Calculated properties

crystal & symmetry & system & functional & remark & result \\
\hline
Ge & - & substitutional Ag atom, S = 1/2 center of roughly Cs symmetry in charge state -2, lattice constants from experiment & HSE06 & probably depends on the cell's size; sensitive to the k-mesh & net spin on all the Ag atoms 0.14 electrons; net spin on all the Ge atoms 0.86 electrons \\
MoC & P-6m2 & dissolved Mg, rich limits set by the pure elements or spontaneous vacancies, ignoring other compounds & r²SCAN & this method missed its lab check & equilibrium activation energy of diffusion by Mo vacancies, from its most stable site (Mo-rich) 8.39 eV; equilibrium activation energy of diffusion by Mo vacancies, from its most stable site (C-rich) 7.96 eV \\
[La(C2H5O7P2)(H2O)5](aq) & - & distorted dodecahedral, singlet, ligand bound by 3 phosphoryl O, protonated at alcohol O and phosphoryl O; ligand, in any protonation state: 1-hydroxyethane-1,1-diphosphonate & ωB97M-V/SMD//B3LYP-D4 with no outer waters & - & HOMO energy -9.272 eV; LUMO energy (may be a diffuse state) 0.370 eV; continuum solvation energy -478.7 kJ/mol; dipole moment 33.92 D \\
amorphous phase of Na2Si2O5 & - & reaction Na-O + H2 → Na-H + H-O of one molecule with one Na-O bond, at one 2.34 Å bond picked for a low transition state and for a low product, with the attacked Na bonded to 4 O, and the leaving O to 1 Si and 3 Na at angles of 101°, 104° and 135° to the bond, at the transition state & r2SCAN+rVV10 & a learned potential made the glass; other bonds change too; the attacked bond doesn't fully break & imaginary wavenumber with the rest of the glass held still 316 cm-1; distance from the attacked Na to the leaving O 3.44 Å; distance from the attacked Na to the molecule's attacking H 2.21 Å; distance from the molecule's attacking H to the transferred H 2.91 Å; distance from the leaving O to the transferred H 0.96 Å \\
dissociation of Ta(CH3)3Cl2* into Ta(CH3)3Cl* and Cl* on the Si-terminated TaSi2(10-12) surface precovered with 11.8 Si atoms/nm² & - & surface cell area 1.53 nm² & harmonic transition-state theory on r2SCAN+rVV10//rev-vdW-DF2 & the same calculation in rev-vdW-DF2 missed its lab check on clean surfaces' barriers; no saddle, as the path falls straight to the products; may be too fast, as any rise to the separated fragments isn't counted & log10 of the forward rate constant in s⁻¹ (200 °C) 13.0; log10 of the forward rate constant in s⁻¹ (300 °C) 13.1; log10 of the forward rate constant in s⁻¹ (400 °C) 13.1; log10 of the reaction probability per collision from the gas (300 °C) 0.0 \\
B1-phase AlN with Sr occupying 8.33% and Ti occupying 8.33% of cation sites & - & relaxed lattice parameters and positions (zero stress), one Al40Sr4Ti4N48 SQS, no configurational averaging & GGA-PBEsol & the same calculation in r2SCAN+rVV10 missed its lab check & energy relative to the wurtzite phase 279.4 meV per formula unit \\
GaN (gallium nitride) & - & Ca–Mn defect pair (Ca_Ga–Mn_Ga), charge -1, spin 2, about Cs symmetry, nucleus: Mn with 4 N at 1.87 to 2.04 Å, part of the defect and with the most spin & PBEsol on HSE06 geometries & transition-metal guests' couplings missed their lab check; the orbital term is left out, and may be large & isotropic ⁵⁵Mn hyperfine coupling a -81.6 MHz; axial ⁵⁵Mn hyperfine coupling b (A∥ = a + 2b) 16.8 MHz \\
amorphous In-Ga-O with In:Ga = 3:1 & - & random O atom, defects: none & r2SCAN with a full core hole & such values missed their lab check; a learned potential made the glass & onset of the O K-edge absorption (where the cross-section reaches 0.25 Mb, with 1 eV broadening, calibrated to ZnO's measured peak, mean over 64 sites) 531.89 eV; onset of the O K-edge absorption (where the cross-section reaches 0.25 Mb, with 1 eV broadening, calibrated to ZnO's measured peak, lowest of 64 sites) 530.90 eV; onset of the O K-edge absorption (where the cross-section reaches 0.25 Mb, with 1 eV broadening, calibrated to ZnO's measured peak, highest of 64 sites) 532.96 eV; scatter (1σ) of the onset of the O K-edge absorption (over 64 sites) 0.43 eV; onset of the O K-edge absorption (where the cross-section reaches 0.25 Mb, with 1 eV broadening, calibrated to ZnO's measured peak, mean over the 12 sites where it's bonded to 2 In and 1 Ga) 531.80 eV; onset of the O K-edge absorption (where the cross-section reaches 0.25 Mb, with 1 eV broadening, calibrated to ZnO's measured peak, mean over the 6 sites where it's bonded to 2 In and 2 Ga) 532.34 eV \\